optB86b-vdW run on BaPtP (P-6m2) finished: net moment = 0.00 μB per atom
r2SCAN+rVV10 run on tiemannite (HgSe) finished: net moment = 0.00 μB per atom